optB88-vdW on rev-vdW-DF2 geometries run on clean tungsten (110) surface, ordered monolayer of the thiol C11H22S (R-SH → RS* + ½ H2, R = undec-10-enyl), 4.04 × 10¹⁴ molecules/cm², 2 per cell (remark: not checked against measurements; noisy by about 0.05 eV) finished: substrate workfunction (WF) before SAM deposition = 5.07 eV
optB88-vdW on rev-vdW-DF2 geometries run on clean copper (100) surface, ordered monolayer of the thiol C10H5F17S (R-SH → RS* + ½ H2, R = 1H,1H,2H,2H-perfluorodecyl), 2.25 × 10¹⁴ molecules/cm², 1 per cell (remark: not checked against measurements; noisy by about 0.05 eV) finished: substrate workfunction (WF) before SAM deposition = 4.85 eV
optB88-vdW on rev-vdW-DF2 geometries run on bare Au(111), ordered monolayer of the thiol C8H18S (R-SH → RS* + ½ H2, R = octyl), 3.92 molecules per nm², 2 per cell (remark: not checked against measurements; noisy by about 0.05 eV; without the herringbone reconstruction) finished: substrate workfunction (WF) before SAM deposition = 5.51 eV
optB88-vdW on rev-vdW-DF2 geometries run on clean molybdenum (110) surface, ordered monolayer of the carboxylic acid C5H10O2 (R-COOH → RCOO* + ½ H2, R = butyl), 4.77 × 10¹⁴ molecules/cm², 1 per cell (remark: not checked against measurements; noisy by about 0.05 eV) finished: substrate workfunction (WF) before SAM deposition = 4.84 eV
optB88-vdW on rev-vdW-DF2 geometries run on clean cobalt (0001) surface, ordered monolayer of the phosphonic acid C11H25O3P (R-PO(OH)2 → RPO3H* + ½ H2, R = undecyl), 3.81 × 10¹⁴ molecules/cm², 1 per cell (remark: not checked against measurements; noisy by about 0.05 eV) finished: substrate workfunction (WF) before SAM deposition = 5.23 eV
rev-vdW-DF2 run on clean iridium (111) surface, ordered monolayer of the carboxylic acid C19H38O2 (R-COOH → RCOO* + ½ H2, R = octadecyl), 3.93 × 10¹⁴ molecules/cm², 1 per cell (remark: not checked against measurements) finished: substrate workfunction (WF) before SAM deposition = 5.78 eV
optB88-vdW on rev-vdW-DF2 geometries run on clean ruthenium (0001) surface, ordered monolayer of the sulfonic acid C8H18O3S (R-SO3H → RSO3* + ½ H2, R = octyl), 3.97 × 10¹⁴ molecules/cm², 1 per cell (remark: not checked against measurements; noisy by about 0.05 eV) finished: substrate workfunction (WF) before SAM deposition = 5.32 eV
optB88-vdW on rev-vdW-DF2 geometries run on uncoated TiN(100) substrate, ordered monolayer of the phosphonic acid C8H19O3P (R-PO(OH)2 → RPO3* + H2, R = octyl), 4.48 × 10¹⁴ molecules/cm², 2 per cell (remark: not checked against measurements; noisy by about 0.05 eV) finished: substrate workfunction (WF) before SAM deposition = 3.18 eV
optB88-vdW on rev-vdW-DF2 geometries run on clean tantalum (110) surface, ordered monolayer of the thiol C6H6S (R-SH → RS* + ½ H2, R = phenyl), 4.35 × 10¹⁴ molecules/cm², 2 per cell (remark: not checked against measurements; noisy by about 0.05 eV) finished: substrate workfunction (WF) before SAM deposition = 5.00 eV